We ran r2SCAN on triclinic CaGe2O5 (space group No. 2) (-1.5% uniaxial strain along [010]) and found that its hole conductivity effective mass (directional harmonic mean) is 2.889 m_0.